Simulation summary

V<sub>5</sub>NiRh<sub>2</sub> (P-4m2), (110) facet; r²SCAN; surface energy σ: 2.69 J/m^2
Cu<sub>2</sub>NiMn<sub>3</sub>O<sub>8</sub> (C2/m); r²SCAN+U; volume per atom: 11.8 Å³ per atom